Simulation summary

Task: estimate the r2SCAN result for the Σ77 (645)[11-2] symmetric tilt grain boundary in bcc W.
Answer: shortest W-W distance 2.43 Å